DFT results

compound  symmetry  theory  result
monoclinic Ag4F7Rh  C2/m, No. 12  r2SCAN  mean Bader atomic volume of silver 18.2 Å3; mean Bader atomic volume of rhodium 11.5 Å3; mean Bader atomic volume of fluorine 12.0 Å3
hexagonal Ir19P12Y5  P-62m, No. 189  r2SCAN  mean Bader atomic volume of yttrium 13.5 Å3; mean Bader atomic volume of iridium 17.3 Å3; mean Bader atomic volume of phosphorus 12.6 Å3
orthorhombic NPdTa3  Cmcm, No. 63  r2SCAN  mean Bader atomic volume of tantalum 14.6 Å3; mean Bader atomic volume of palladium 19.4 Å3; mean Bader atomic volume of nitrogen 9.8 Å3
monoclinic IrTa  P2_1/m, No. 11  r2SCAN  mean Bader atomic volume of tantalum 12.8 Å3; mean Bader atomic volume of iridium 19.3 Å3
trigonal BiCl6LiSr  P-31c, No. 163  r²SCAN+rVV10  mean Bader atomic volume of lithium 4.1 Å3; mean Bader atomic volume of strontium 18.7 Å3; mean Bader atomic volume of bismuth 20.3 Å3; mean Bader atomic volume of chlorine 33.4 Å3
orthorhombic O2Si  Imma, No. 74  r2SCAN  mean Bader atomic volume of silicon 2.7 Å3; mean Bader atomic volume of oxygen 18.5 Å3
Ni7InAs2  I4/mmm  r2SCAN  mean Bader atomic volume of nickel 12.1 Å3; mean Bader atomic volume of indium 14.5 Å3; mean Bader atomic volume of arsenic 15.1 Å3
orthorhombic CuO4Se  C222_1, No. 20  r²SCAN+U  mean Bader atomic volume of copper 11.8 Å3; mean Bader atomic volume of selenium 7.9 Å3; mean Bader atomic volume of oxygen 15.8 Å3
rhombohedral BiS4Sn2  R-3m, No. 166  r²SCAN+rVV10  mean Bader atomic volume of bismuth 21.9 Å3; mean Bader atomic volume of tin 20.7 Å3; mean Bader atomic volume of sulfur 27.3 Å3
orthorhombic IrPY2  Amm2, No. 38  r2SCAN  mean Bader atomic volume of yttrium 15.0 Å3; mean Bader atomic volume of iridium 29.0 Å3; mean Bader atomic volume of phosphorus 25.1 Å3
FrKNaBi  P-3m1  r²SCAN+rVV10  mean Bader atomic volume of francium 50.3 Å3; mean Bader atomic volume of potassium 26.7 Å3; mean Bader atomic volume of sodium 14.8 Å3; mean Bader atomic volume of bismuth 81.5 Å3
cubic BaRhZn3  Pm-3m, No. 221  r2SCAN  mean Bader atomic volume of barium 27.8 Å3; mean Bader atomic volume of rhodium 23.4 Å3; mean Bader atomic volume of zinc 21.2 Å3
YAu4Ga2Al  R-3m  r2SCAN  mean Bader atomic volume of yttrium 15.3 Å3; mean Bader atomic volume of gold 24.0 Å3; mean Bader atomic volume of gallium 15.4 Å3; mean Bader atomic volume of aluminum 6.4 Å3
monoclinic K3Mn2O8  C2/m, No. 12  r²SCAN+U  mean Bader atomic volume of potassium 18.4 Å3; mean Bader atomic volume of manganese 7.1 Å3; mean Bader atomic volume of oxygen 16.3 Å3
Y2Mg5  Ibam  r2SCAN  mean Bader atomic volume of yttrium 23.8 Å3; mean Bader atomic volume of magnesium 27.2 Å3
tetragonal HfO6ScTa  P4_2nm, No. 102  r2SCAN  mean Bader atomic volume of scandium 8.4 Å3; mean Bader atomic volume of hafnium 10.0 Å3; mean Bader atomic volume of tantalum 9.0 Å3; mean Bader atomic volume of oxygen 13.6 Å3
C32H30Si2  P-1  r²SCAN+rVV10  mean Bader atomic volume of silicon 4.4 Å3; mean Bader atomic volume of carbon 12.1 Å3; mean Bader atomic volume of hydrogen 7.1 Å3
monoclinic AcB2CeO6  C2/c, No. 15  r²SCAN+U  mean Bader atomic volume of cerium 17.5 Å3; mean Bader atomic volume of actinium 21.5 Å3; mean Bader atomic volume of boron 1.6 Å3; mean Bader atomic volume of oxygen 15.3 Å3
CsSrZnCl5  C2/c  r²SCAN+rVV10  mean Bader atomic volume of cesium 39.1 Å3; mean Bader atomic volume of strontium 19.0 Å3; mean Bader atomic volume of zinc 12.7 Å3; mean Bader atomic volume of chlorine 36.7 Å3
orthorhombic In4Pd4Sc3  Immm, No. 71  r2SCAN  mean Bader atomic volume of scandium 11.9 Å3; mean Bader atomic volume of palladium 23.5 Å3; mean Bader atomic volume of indium 21.8 Å3
monoclinic Ca2Ga9Ni3  C2/c, No. 15  r2SCAN  mean Bader atomic volume of calcium 12.7 Å3; mean Bader atomic volume of nickel 14.9 Å3; mean Bader atomic volume of gallium 16.7 Å3
rhombohedral CsGdPo2  R-3m, No. 166  r²SCAN+rVV10  mean Bader atomic volume of cesium 41.0 Å3; mean Bader atomic volume of gadolinium 20.1 Å3; mean Bader atomic volume of polonium 53.5 Å3
tetragonal AgMgSc4  P4/mmm, No. 123  r2SCAN  mean Bader atomic volume of scandium 18.4 Å3; mean Bader atomic volume of magnesium 27.7 Å3; mean Bader atomic volume of silver 29.6 Å3
monoclinic La2Ni3Si2  P2_1/c, No. 14  r2SCAN  mean Bader atomic volume of lanthanum 22.4 Å3; mean Bader atomic volume of nickel 15.6 Å3; mean Bader atomic volume of silicon 19.1 Å3
cubic Fe3Ti  Fm-3m, No. 225  r2SCAN  mean Bader atomic volume of titanium 9.6 Å3; mean Bader atomic volume of iron 13.4 Å3
RbTl2ZrI8  P-1  r²SCAN+rVV10  mean Bader atomic volume of rubidium 32.1 Å3; mean Bader atomic volume of thallium 31.3 Å3; mean Bader atomic volume of zirconium 14.2 Å3; mean Bader atomic volume of iodine 46.3 Å3
Pd5Se8  F-43m  r2SCAN  mean Bader atomic volume of palladium 17.1 Å3; mean Bader atomic volume of selenium 25.4 Å3
orthorhombic Hf3Li14O14Rb2  Immm, No. 71  r2SCAN  mean Bader atomic volume of rubidium 24.1 Å3; mean Bader atomic volume of lithium 2.9 Å3; mean Bader atomic volume of hafnium 10.1 Å3; mean Bader atomic volume of oxygen 16.5 Å3
Ta2PdPt6  C2/m  r2SCAN  mean Bader atomic volume of tantalum 11.9 Å3; mean Bader atomic volume of palladium 14.3 Å3; mean Bader atomic volume of platinum 17.0 Å3
orthorhombic Cu5MnPd2  Pbam, No. 55  r2SCAN  mean Bader atomic volume of manganese 10.8 Å3; mean Bader atomic volume of palladium 16.3 Å3; mean Bader atomic volume of copper 11.8 Å3
orthorhombic AlAsCa  Cmcm, No. 63  r2SCAN  mean Bader atomic volume of calcium 14.5 Å3; mean Bader atomic volume of aluminum 18.6 Å3; mean Bader atomic volume of arsenic 39.4 Å3
Zr2MnAu  P4/mmm  r2SCAN  mean Bader atomic volume of zirconium 16.6 Å3; mean Bader atomic volume of manganese 19.6 Å3; mean Bader atomic volume of gold 24.6 Å3